According to r2SCAN+rVV10, Ba<sub>4</sub>GaBr<sub>3</sub> (space group P2/c, #13) has an electrons per atom (filled shells, Br 4p) of 5.8 and a band centre from the Fermi level (filled shells, Br 4p) of -5.92 eV.
According to r2SCAN+rVV10, Ba<sub>2</sub>GeSe<sub>4</sub> (space group P2<sub>1</sub>/m, #11) has an electrons per atom (filled shells, Ba 5p) of 6.0, a band centre from the valence band top (filled shells, Ba 5p) of -12.57 eV, an electrons per atom (filled shells, Ge 4s) of 1.2, a band centre from the valence band top (filled shells, Ge 4s) of -9.56 eV, an electrons per atom (filled shells, Ge 4p) of 2.4 and an electrons per atom (filled shells, Se 4p) of 4.9.
At the r2SCAN+rVV10 level, C<sub>6</sub>H<sub>12</sub>N<sub>6</sub>O<sub>9</sub>Pb (space group P-1, #2) shows an electrons per atom (filled shells, O 2p) of 4.6, a band centre from the valence band top (filled shells, O 2p) of -3.38 eV, an electrons per atom (filled shells, N 2p) of 3.2, a band centre from the valence band top (filled shells, N 2p) of -5.97 eV, an electrons per atom (filled shells, H 1s) of 0.6 and a band centre from the valence band top (filled shells, H 1s) of -6.63 eV.
At the r2SCAN level, YScFe<sub>10</sub> (space group Pmmm, #47) shows an electrons per atom (filled shells, Y 4d) of 2.3, a band centre from the Fermi level (filled shells, Y 4d) of -2.18 eV, an electrons per atom (filled shells, Sc 3d) of 1.9, a band centre from the Fermi level (filled shells, Sc 3d) of -1.83 eV, an electrons per atom (filled shells, Fe 3d) of 6.8 and a band centre from the Fermi level (filled shells, Fe 3d) of -2.34 eV.